Calculated properties

[binary-encounter-Bethe (BEB) theory on G0W0 levels//ωB97X-D3(BJ)] gaseous CH3CO, name: acetyl radical (remark: not checked against measurements): electron-impact ionization rate coefficient (Maxwellian electrons, kT = 2 eV) = 1.3e-16 m³/s, electron-impact ionization rate coefficient (Maxwellian electrons, kT = 3 eV) = 9.5e-16 m³/s, electron-impact ionization rate coefficient (Maxwellian electrons, kT = 5 eV) = 6.3e-15 m³/s, electron-impact ionization rate coefficient (Maxwellian electrons, kT = 10 eV) = 3.6e-14 m³/s
[binary-encounter-Bethe (BEB) theory on G0W0 levels//ωB97X-D3(BJ)] gaseous HfOF, name: fluorooxohafnium (remark: not checked against measurements): electron-impact ionization rate coefficient (Maxwellian electrons, kT = 2 eV) = 4.3e-16 m³/s, electron-impact ionization rate coefficient (Maxwellian electrons, kT = 3 eV) = 2.6e-15 m³/s, electron-impact ionization rate coefficient (Maxwellian electrons, kT = 5 eV) = 1.3e-14 m³/s, electron-impact ionization rate coefficient (Maxwellian electrons, kT = 10 eV) = 5.9e-14 m³/s
[binary-encounter-Bethe (BEB) theory on G0W0 levels//ωB97X-D3(BJ)] gaseous BCl(OiPr), name: chloro(isopropoxo)boron (remark: not checked against measurements): electron-impact ionization rate coefficient (Maxwellian electrons, kT = 2 eV) = 3.2e-16 m³/s, electron-impact ionization rate coefficient (Maxwellian electrons, kT = 3 eV) = 2.6e-15 m³/s, electron-impact ionization rate coefficient (Maxwellian electrons, kT = 5 eV) = 1.8e-14 m³/s, electron-impact ionization rate coefficient (Maxwellian electrons, kT = 10 eV) = 9.9e-14 m³/s
[binary-encounter-Bethe (BEB) theory on G0W0 levels//ωB97X-D3(BJ)] gaseous Hf(OMe)4(AsH3), name: (arsine)tetramethoxohafnium (remark: not checked against measurements): electron-impact ionization rate coefficient (Maxwellian electrons, kT = 2 eV) = 7.6e-16 m³/s, electron-impact ionization rate coefficient (Maxwellian electrons, kT = 3 eV) = 6.2e-15 m³/s, electron-impact ionization rate coefficient (Maxwellian electrons, kT = 5 eV) = 4e-14 m³/s, electron-impact ionization rate coefficient (Maxwellian electrons, kT = 10 eV) = 2.1e-13 m³/s